r²SCAN predicts that Ti₆MoGa [P6̄m2, hexagonal] has an interband ε2 (3 eV) of 18 and an interband ε2 (5 eV) of 7.6.
r²SCAN gives Nb₂Fe₃Ir [R3̄m, rhombohedral] a largest spin moment within a sphere of 2.73 μB.
r²SCAN gives K₂MgPuO₆ [Fm3̄m, cubic] a calculated band gap of 0.50 eV.
r²SCAN predicts that RbZn2AsH2 [Cmcm] has a mean Bader charge (Rb) of 0.82 e, a mean Bader charge (Zn) of 0.58 e, a mean Bader charge (As) of -1.06 e and a mean Bader charge (H) of -0.46 e.
r²SCAN gives Ta₄Nb₃Cr [P4/mmm, tetragonal] a states at Fermi level with spin-orbit coupling of 1.20 per eV per atom and a cohesive energy with spin-orbit coupling of 6.52 eV/atom.
HSE gives PrPdSb [P6₃/mmc, hexagonal] (remark: 4f levels left out) a calculated band gap of 0.00 eV.
r2SCAN+U predicts that FrW₂O₆ [I4₁/amd, tetragonal] has a volume of 15.4 Å³ per atom.
r²SCAN predicts that Ba₄Cu₃Ga [Pmm2, orthorhombic] has an interband ε2 (0.5 eV) of 44, an interband ε2 (0.75 eV) of 29, an interband ε2 (1 eV) of 20, an interband ε2 (1.25 eV) of 19, an interband ε2 (1.5 eV) of 18 and an interband ε2 (2 eV) of 14.
r2SCAN+rVV10 predicts that Tl₄Ce₃PuSe₈ [R3̄m, rhombohedral] has a volume of 30.7 Å³ per atom.
r²SCAN gives EuPaO₄ [R3̄m, rhombohedral] an electron mass (in the ab plane) of 9.4 m_e and an electron mass (along c) of 7.5 m_e.
HSE gives Fe₃Ta₂Se₈ [Pbam, orthorhombic] a calculated least direct gap of 0.80 eV.
r²SCAN predicts that Y₃Pt₄Ge₁₃ [R3c, rhombohedral] has a mean Bader charge (Y) of 1.75 e, a mean Bader charge (Pt) of -1.16 e and a mean Bader charge (Ge) of -0.05 e.